Computed values

r2SCAN gives MgIn2Sn3 (space group Cmmm, no. 65) a ħω_p of 7.25 eV, a r.m.s. Fermi speed of 11.0 ×10⁵ m/s, a ρ0 × λ of 10.8 ×10⁻¹⁶ Ω m², a lowest plasma frequency ωp of 5.90 eV, a plasma frequency along the direction where it is highest of 8.29 eV and a product of resistivity and electron mean free path along the most favourable axis of 8.69 ×10⁻¹⁶ Ω m². r2SCAN+rVV10 gives BaZrAs2 (space group R-3m, no. 166) a ħω_p of 1.96 eV, a r.m.s. Fermi speed of 5.58 ×10⁵ m/s, a ρ0 × λ of 72.5 ×10⁻¹⁶ Ω m², a lowest plasma frequency ωp of 1.80 eV, a plasma frequency along the direction where it is highest of 2.04 eV and a product of resistivity and electron mean free path along the most favourable axis of 67.4 ×10⁻¹⁶ Ω m². r2SCAN gives Ba6Au3N2 (space group I4/mmm) a ħω_p of 2.18 eV, a r.m.s. Fermi speed of 3.23 ×10⁵ m/s, a ρ0 × λ of 37.0 ×10⁻¹⁶ Ω m², a lowest plasma frequency ωp of 1.69 eV, a plasma frequency along the direction where it is highest of 2.39 eV and a product of resistivity and electron mean free path along the most favourable axis of 31.3 ×10⁻¹⁶ Ω m². r2SCAN gives Sc3N2S (space group P63/mmc, no. 194) a ħω_p of 3.48 eV, a r.m.s. Fermi speed of 5.35 ×10⁵ m/s, a ρ0 × λ of 21.8 ×10⁻¹⁶ Ω m², a lowest plasma frequency ωp of 0.71 eV, a plasma frequency along the direction where it is highest of 4.23 eV and a product of resistivity and electron mean free path along the most favourable axis of 14.8 ×10⁻¹⁶ Ω m².